Simulation summary

r2SCAN meta-GGA run on MgPdIn4 (I4/mcm) finished: average volume of magnesium atoms by Bader partitioning = 6.9 Å3, average volume of palladium atoms by Bader partitioning = 23.7 Å3, average volume of indium atoms by Bader partitioning = 25.7 Å3
r2SCAN+rVV10 run on anti-K2NiF4-type Ba4Sb2O finished: average volume of barium atoms by Bader partitioning = 29.3 Å3, average volume of antimony atoms by Bader partitioning = 58.5 Å3, average volume of oxygen atoms by Bader partitioning = 17.1 Å3